Calculated properties

With DFT (r2SCAN), we obtain for the F–F complex (F_O–Fᵢ) in α-quartz SiO₂ (P3₂21, no. 154) (charge 0, C1 symmetry, atom: the defect's F with the longer distance to its nearest Si, with 1 Si as neighbours) an Einstein frequency along the stiffest axis (all other atoms fixed) of 693 1/cm, a single-atom vibrational frequency along the axis of intermediate stiffness with all other atoms frozen of 258 1/cm and a lowest vibrational wavenumber from the single-atom partial Hessian (all other atoms frozen) of 235 1/cm. With DFT (r2SCAN), we obtain for Pt on Si's site next to interstitial O in diamond cubic Si (Fd-3m) (charge -1, Cs symmetry, atom: the defect's O, with 2 Si as neighbours) an Einstein frequency along the stiffest axis (all other atoms fixed) of 1007 1/cm, a single-atom vibrational frequency along the axis of intermediate stiffness with all other atoms frozen of 162 1/cm and a lowest vibrational wavenumber from the single-atom partial Hessian (all other atoms frozen) of 137 1/cm. Calculations on the S–H complex (S_O–Hᵢ) in monoclinic HfO₂ (charge -1, at a 3-fold site of O, C1 symmetry, atom: the defect's H, with 2 Hf and 2 O as neighbours) with DFT (r2SCAN) yield an Einstein frequency along the stiffest axis (all other atoms fixed) of 1602 1/cm, a single-atom vibrational frequency along the axis of intermediate stiffness with all other atoms frozen of 1192 1/cm and a lowest vibrational wavenumber from the single-atom partial Hessian (all other atoms frozen) of 904 1/cm. Calculations on Al on Ga's site next to interstitial O in InGaZnO4 (P2/m) (Ga and Zn ordered in rows, charge +2, C1 symmetry, atom: the defect's Al, with 5 O as neighbours) with DFT (r2SCAN) yield an Einstein frequency along the stiffest axis (all other atoms fixed) of 561 1/cm, a single-atom vibrational frequency along the axis of intermediate stiffness with all other atoms frozen of 473 1/cm and a lowest vibrational wavenumber from the single-atom partial Hessian (all other atoms frozen) of 435 1/cm. Calculations on a N-on-Si antisite (NSi) in β-Si₃N₄ (charge -1, C1 symmetry, atom: the defect's N, with 2 N as neighbours) with DFT (r2SCAN) (remark: the defect has a further local mode, which wasn't calculated) yield an Einstein frequency along the stiffest axis (all other atoms fixed) of 877 1/cm, a single-atom vibrational frequency along the axis of intermediate stiffness with all other atoms frozen of 780 1/cm and a lowest vibrational wavenumber from the single-atom partial Hessian (all other atoms frozen) of 467 1/cm. With PBEsol at r2SCAN's lattice, we obtain for the F–Ti complex (FC–TiSi) in 4H-SiC (4H polytype, charge +3, C1 symmetry, atom: the defect's F, with 3 Si and 1 Ti as neighbours) an Einstein frequency along the stiffest axis (all other atoms fixed) of 382 1/cm. Calculations on the C–N complex (CO–NO) in monoclinic Ga₂O₃ (charge +3, at a 3-fold site of O, C1 symmetry, atom: the defect's C, with 1 N, 1 O and 1 Ga as neighbours) with DFT (r2SCAN) (remark: the structure may be metastable in r2SCAN) yield an Einstein frequency along the stiffest axis (all other atoms fixed) of 1177 1/cm, a single-atom vibrational frequency along the axis of intermediate stiffness with all other atoms frozen of 873 1/cm and a lowest vibrational wavenumber from the single-atom partial Hessian (all other atoms frozen) of 535 1/cm. With DFT (r2SCAN), we obtain for interstitial H next to interstitial H in monoclinic ZrO2 (P21/c) (charge 0, C1 symmetry, atom: one of the defect's two H, with 1 H and 1 Zr as neighbours) an Einstein frequency along the stiffest axis (all other atoms fixed) of 3096 1/cm, a single-atom vibrational frequency along the axis of intermediate stiffness with all other atoms frozen of 1029 1/cm and a lowest vibrational wavenumber from the single-atom partial Hessian (all other atoms frozen) of 453 1/cm. Calculations on the S–N complex (S_N–Nᵢ) in α-GaN (charge 0, Cs symmetry, atom: the defect's N, with 1 S and 3 Ga as neighbours) with DFT (r2SCAN) yield an Einstein frequency along the stiffest axis (all other atoms fixed) of 792 1/cm, a single-atom vibrational frequency along the axis of intermediate stiffness with all other atoms frozen of 762 1/cm and a lowest vibrational wavenumber from the single-atom partial Hessian (all other atoms frozen) of 376 1/cm. Calculations on P on the Al site (PAl) in α-Al₂O₃ (charge 0, C3 symmetry, atom: the defect's P, with 3 O as neighbours) with RPBE at r2SCAN's lattice yield an Einstein wavenumber ν̃_E in the stiffest direction with the remaining atoms held fixed (supercell of 80 sites, one k-point) of 417 1/cm.